DFT results

rev-vdW-DF2 predicts that the band of the Mo-O stretch of O bonded to Mo and Si (mixed with the Si-O stretch of O bonded to Mo and Si; one mode per cell) at the reacting site before the step O-MoCl4* + AlMe3 → O-MoMeCl3* + AlMe2Cl (earlier: MoCl5 binds at O-H and loses Cl as HCl) on SiO2(101) (α-cristobalite, 4.9 single silanols/nm²) (1.6 nm² supercell) (remark: not checked against measurements) has an infrared intensity (per cell, field normal to the surface) of 350 km/mol.
DFT (PBEsol) predicts that the band of the symmetric C-H stretch of CH3 bonded to C (one mode per cell) at the reacting site after the step N-Hf(NH2)(NEtMe)2* + NH3 → N-Hf(NH2)2(NEtMe)* + HNEtMe (earlier: Hf(NEtMe)4 binds at N-H and loses NEtMe as HNEtMe, then NH3 replaces the grafted group's NEtMe with NH2, releasing HNEtMe) on β-Si3N4(0001) with 6.0 NH2 and 6.0 NH per nm² (1.5 nm² cell) (remark: not checked against measurements; the product may have lower forms; rough, from few k-points) has an infrared intensity (per cell, summed over both in-plane directions) of 34 km/mol.
r2SCAN+rVV10 gives the band of the symmetric C-H stretch of CH3 bonded to C (3 modes per cell) at the reacting site after the step O-H* + Hf(NEtMe)4 → O-Hf(NEtMe)3* + HNEtMe on Si(100)-2×1 saturated with one OH and one H per dimer (OH groups aligned on one side of the row) (1.2 nm² supercell) (remark: not checked against measurements; the product may have lower forms) an infrared intensity (per cell, field normal to the surface) of 13 km/mol.
r2SCAN+rVV10 predicts that the band of the C-C stretch of CH2 bonded to two C (mixed with the bend of CH bonded to two C and Ru; one mode per cell) at the reacting site after the step Ru(chd)(CO)3 → Ru(chd)(CO)2* + CO (chd = 1,3-cyclohexadiene) on hydroxylated alpha-Al2O3 (0001) carrying 15.3 × 10¹⁴ bridging OH/cm² (1.4 nm² supercell) (remark: not checked against measurements; the product may have lower forms) has an infrared intensity (per cell, field normal to the surface) of 0.0 km/mol.